Simulation summary

1. CuZn7 (P-6m2): r2SCAN+rVV10 average volume per atom 13.4 Å3/atom
2. Ti16MnC8As7 (P-6m2): r2SCAN largest atomic magnetic moment 4.01 μB, Js 0.00 T, spin polarization ratio at the Fermi energy (absolute value) 0.00 %, energy by which FM order is favored over the best competing order -21 meV per magnetic atom
3. Ti4Hg2N (Fd-3m): PBEsol mass per unit volume 9.44 g/cm³, signed distance to the hull of all other phases (positive above) 207 meV atom⁻¹, density of states at the Fermi level 0.88 per eV per atom
4. Ba3Ge5 (Cmcm): LDA magnetic moment 0.00 Bohr magnetons per atom
5. B2 ScRh: r2SCAN mass per unit volume 7.42 g/cm³, signed distance to the hull of all other phases (positive above) -132 meV atom⁻¹, atomisation energy per atom 5.81 eV per atom, density of states at the Fermi level 0.27 per eV per atom
6. MnFeAl2 (Pmmm), (001) slab: r2SCAN WF 3.81 eV
7. zirconia (ZrO2) (Pca2_1), Y_Zr: r2SCAN, against HSE06's band edges position of the defect's donor level below E_CBM 4.82 eV, acceptor ionization energy ΔEA from the valence band edge 0.73 eV, deepest defect level measured from the nearest band edge 0.73 eV
8. HfIn (P4/mmm), (110) slab: r2SCAN specific surface energy 1.38 J m⁻²